First-principles data

At the revPBE+D3(BJ) level, As substituting for S (3-fold site) in Sb2S3 in C2/m (1 in 18) (remark: doubtful: it includes the strain energy of another functional's geometry) shows a substitution energy of 1.26 eV.